With PBE, we obtain for monoclinic Ir3CoSi4 (Pm) a cell volume per atom of 13.7 A^3/atom.